{"compound": "α-Al2O3", "space_group": "R-3c", "system": "Fe on Al's site, charge 0, spin 5/2, about C3 symmetry, nucleus: Al with 6 O at 1.86 to 1.97 Å, 2.71 Å from the atom with the most spin", "method": "HSE06 hybrid DFT", "aluminum-27 nuclear quadrupole coupling eQV_zz/h [MHz]": 2.10, "asymmetry parameter of the electric-field-gradient (EFG) tensor": 0.00, "atomic spin population (Voronoi partitioning) [electrons]": -0.001, "local p-channel spin population (PAW-sphere projection) [electrons]": -0.001}